Calculated properties

| Formula | Space group | Functional | Result |
|---|---|---|---|
| MgRhIn<sub>3</sub> | Cmcm, No. 63 | r²SCAN | mean Bader basin volume V<sub>Bader</sub> of Mg 7.2 Å^3; mean Bader basin volume V<sub>Bader</sub> of Rh 24.5 Å^3; mean Bader basin volume V<sub>Bader</sub> of In 24.6 Å^3 |
| Hf3Ti3CoTe2 | P-62m | r²SCAN | mean Bader basin volume V<sub>Bader</sub> of Hf 17.8 Å^3; mean Bader basin volume V<sub>Bader</sub> of Ti 12.4 Å^3; mean Bader basin volume V<sub>Bader</sub> of Co 20.8 Å^3; mean Bader basin volume V<sub>Bader</sub> of Te 28.6 Å^3 |
| Tl2MnI5 | P1 | r2SCAN+U+rVV10 | mean Bader basin volume V<sub>Bader</sub> of Tl 33.2 Å^3; mean Bader basin volume V<sub>Bader</sub> of Mn 15.0 Å^3; mean Bader basin volume V<sub>Bader</sub> of I 45.5 Å^3 |
| BaMg<sub>2</sub>Ni<sub>9</sub> | R-3m, No. 166 | r²SCAN | mean Bader basin volume V<sub>Bader</sub> of Ba 20.1 Å^3; mean Bader basin volume V<sub>Bader</sub> of Mg 5.9 Å^3; mean Bader basin volume V<sub>Bader</sub> of Ni 14.8 Å^3 |
| Pd2Ag | C2/m | r²SCAN | mean Bader basin volume V<sub>Bader</sub> of Pd 15.8 Å^3; mean Bader basin volume V<sub>Bader</sub> of Ag 15.4 Å^3 |
| MgAl<sub>2</sub>O<sub>4</sub> | R3m, No. 160 | r²SCAN | mean Bader basin volume V<sub>Bader</sub> of Mg 4.8 Å^3; mean Bader basin volume V<sub>Bader</sub> of Al 3.3 Å^3; mean Bader basin volume V<sub>Bader</sub> of O 13.7 Å^3 |
| Rh<sub>7</sub>Ir<sub>4</sub>Pt | P-1, No. 2 | r²SCAN | mean Bader basin volume V<sub>Bader</sub> of Rh 13.2 Å^3; mean Bader basin volume V<sub>Bader</sub> of Ir 14.9 Å^3; mean Bader basin volume V<sub>Bader</sub> of Pt 15.6 Å^3 |
| YPdSi | Pmmn | r²SCAN | mean Bader basin volume V<sub>Bader</sub> of Y 14.8 Å^3; mean Bader basin volume V<sub>Bader</sub> of Pd 22.1 Å^3; mean Bader basin volume V<sub>Bader</sub> of Si 19.3 Å^3 |
| ordered Cs<sub>1.5</sub>Rb<sub>0.5</sub>AuP | Pm, No. 6 | r2SCAN+rVV10 | mean Bader basin volume V<sub>Bader</sub> of Cs 36.0 Å^3; mean Bader basin volume V<sub>Bader</sub> of Rb 28.7 Å^3; mean Bader basin volume V<sub>Bader</sub> of Au 30.6 Å^3; mean Bader basin volume V<sub>Bader</sub> of P 32.9 Å^3 |
| Y<sub>3</sub>Ag<sub>2</sub>Zn<sub>7</sub> | R-3m, No. 166 | r²SCAN | mean Bader basin volume V<sub>Bader</sub> of Y 16.9 Å^3; mean Bader basin volume V<sub>Bader</sub> of Ag 20.5 Å^3; mean Bader basin volume V<sub>Bader</sub> of Zn 18.5 Å^3 |
| Sc<sub>3</sub>Ni<sub>2</sub>Ga<sub>7</sub> | Cmmm, No. 65 | r²SCAN | mean Bader basin volume V<sub>Bader</sub> of Sc 11.9 Å^3; mean Bader basin volume V<sub>Bader</sub> of Ni 16.4 Å^3; mean Bader basin volume V<sub>Bader</sub> of Ga 18.6 Å^3 |
| MoCrMn | Imma, No. 74 | r²SCAN | mean Bader basin volume V<sub>Bader</sub> of Mo 15.8 Å^3; mean Bader basin volume V<sub>Bader</sub> of Cr 11.3 Å^3; mean Bader basin volume V<sub>Bader</sub> of Mn 11.9 Å^3 |
| Co3Ir5 | C2/c | r²SCAN | mean Bader basin volume V<sub>Bader</sub> of Co 9.7 Å^3; mean Bader basin volume V<sub>Bader</sub> of Ir 15.2 Å^3 |
| CsAgSrBr<sub>4</sub> | P2<sub>1</sub>/m, No. 11 | r2SCAN+rVV10 | mean Bader basin volume V<sub>Bader</sub> of Cs 39.3 Å^3; mean Bader basin volume V<sub>Bader</sub> of Ag 22.3 Å^3; mean Bader basin volume V<sub>Bader</sub> of Sr 20.0 Å^3; mean Bader basin volume V<sub>Bader</sub> of Br 39.3 Å^3 |
| Bi<sub>3</sub>CuO<sub>6</sub> | P2<sub>1</sub>, No. 4 | r2SCAN+U | mean Bader basin volume V<sub>Bader</sub> of Bi 18.2 Å^3; mean Bader basin volume V<sub>Bader</sub> of Cu 12.0 Å^3; mean Bader basin volume V<sub>Bader</sub> of O 14.2 Å^3 |
| LiPtF6 | R-3 | r²SCAN | mean Bader basin volume V<sub>Bader</sub> of Li 3.0 Å^3; mean Bader basin volume V<sub>Bader</sub> of Pt 11.1 Å^3; mean Bader basin volume V<sub>Bader</sub> of F 13.7 Å^3 |
| Ti4Nb2Zn3C3 | C2/c | r²SCAN | mean Bader basin volume V<sub>Bader</sub> of Ti 9.6 Å^3; mean Bader basin volume V<sub>Bader</sub> of Nb 15.7 Å^3; mean Bader basin volume V<sub>Bader</sub> of Zn 19.7 Å^3; mean Bader basin volume V<sub>Bader</sub> of C 12.1 Å^3 |
| CaAu<sub>2</sub>O<sub>4</sub> | I4<sub>1</sub>/a, No. 88 | r²SCAN | mean Bader basin volume V<sub>Bader</sub> of Ca 11.8 Å^3; mean Bader basin volume V<sub>Bader</sub> of Au 15.4 Å^3; mean Bader basin volume V<sub>Bader</sub> of O 12.1 Å^3 |
| Ag<sub>5</sub>Sn<sub>2</sub>Te<sub>7</sub> | C2, No. 5 | r2SCAN+rVV10 | mean Bader basin volume V<sub>Bader</sub> of Ag 25.1 Å^3; mean Bader basin volume V<sub>Bader</sub> of Sn 26.7 Å^3; mean Bader basin volume V<sub>Bader</sub> of Te 39.3 Å^3 |
| MnCu15Au4 | P4/mmm | r²SCAN | mean Bader basin volume V<sub>Bader</sub> of Mn 11.2 Å^3; mean Bader basin volume V<sub>Bader</sub> of Cu 11.6 Å^3; mean Bader basin volume V<sub>Bader</sub> of Au 18.1 Å^3 |
| Ni<sub>3</sub>VSe<sub>3</sub>S | R3m, No. 160 | r²SCAN | mean Bader basin volume V<sub>Bader</sub> of Ni 13.6 Å^3; mean Bader basin volume V<sub>Bader</sub> of V 9.7 Å^3; mean Bader basin volume V<sub>Bader</sub> of Se 27.2 Å^3; mean Bader basin volume V<sub>Bader</sub> of S 24.0 Å^3 |
| CaGe<sub>3</sub> | I4/mmm, No. 139 | r²SCAN | mean Bader basin volume V<sub>Bader</sub> of Ca 14.1 Å^3; mean Bader basin volume V<sub>Bader</sub> of Ge 23.0 Å^3 |
| Y<sub>4</sub>RuAl<sub>12</sub> | Im-3m, No. 229 | r²SCAN | mean Bader basin volume V<sub>Bader</sub> of Y 15.8 Å^3; mean Bader basin volume V<sub>Bader</sub> of Ru 34.7 Å^3; mean Bader basin volume V<sub>Bader</sub> of Al 18.5 Å^3 |
| Sc<sub>4</sub>PdTe | Pnma, No. 62 | r²SCAN | mean Bader basin volume V<sub>Bader</sub> of Sc 14.6 Å^3; mean Bader basin volume V<sub>Bader</sub> of Pd 35.8 Å^3; mean Bader basin volume V<sub>Bader</sub> of Te 37.2 Å^3 |
| Hf<sub>2</sub>Co<sub>21</sub>B<sub>6</sub> | Fm-3m, No. 225 | r²SCAN | mean Bader basin volume V<sub>Bader</sub> of Hf 12.0 Å^3; mean Bader basin volume V<sub>Bader</sub> of Co 10.6 Å^3; mean Bader basin volume V<sub>Bader</sub> of B 7.6 Å^3 |
| VPt<sub>9</sub>In<sub>2</sub> | P4/mmm, No. 123 | r²SCAN | mean Bader basin volume V<sub>Bader</sub> of V 9.1 Å^3; mean Bader basin volume V<sub>Bader</sub> of Pt 17.1 Å^3; mean Bader basin volume V<sub>Bader</sub> of In 12.8 Å^3 |
| Sr<sub>3</sub>Ta<sub>2</sub>O<sub>7</sub> | I4/mmm, No. 139 | r²SCAN | mean Bader basin volume V<sub>Bader</sub> of Sr 16.8 Å^3; mean Bader basin volume V<sub>Bader</sub> of Ta 9.8 Å^3; mean Bader basin volume V<sub>Bader</sub> of O 13.9 Å^3 |
| TaNbW2 | F-43m | r²SCAN | mean Bader basin volume V<sub>Bader</sub> of Ta 15.5 Å^3; mean Bader basin volume V<sub>Bader</sub> of Nb 14.5 Å^3; mean Bader basin volume V<sub>Bader</sub> of W 18.5 Å^3 |
| Mo<sub>2</sub>Ga<sub>4</sub>Al<sub>3</sub> | C2/m, No. 12 | r²SCAN | mean Bader basin volume V<sub>Bader</sub> of Mo 20.5 Å^3; mean Bader basin volume V<sub>Bader</sub> of Ga 16.0 Å^3; mean Bader basin volume V<sub>Bader</sub> of Al 9.8 Å^3 |
| Sr<sub>4</sub>AsI<sub>5</sub> | C2/m, No. 12 | r2SCAN+rVV10 | mean Bader basin volume V<sub>Bader</sub> of Sr 20.5 Å^3; mean Bader basin volume V<sub>Bader</sub> of As 47.3 Å^3; mean Bader basin volume V<sub>Bader</sub> of I 55.2 Å^3 |
| Ba<sub>2</sub>Pt<sub>2</sub>Ag | Immm, No. 71 | r²SCAN | mean Bader basin volume V<sub>Bader</sub> of Ba 26.1 Å^3; mean Bader basin volume V<sub>Bader</sub> of Pt 27.5 Å^3; mean Bader basin volume V<sub>Bader</sub> of Ag 24.4 Å^3 |
| HgIn4SnS8 | R3m | r²SCAN | mean Bader basin volume V<sub>Bader</sub> of Hg 26.1 Å^3; mean Bader basin volume V<sub>Bader</sub> of In 16.9 Å^3; mean Bader basin volume V<sub>Bader</sub> of Sn 19.9 Å^3; mean Bader basin volume V<sub>Bader</sub> of S 28.2 Å^3 |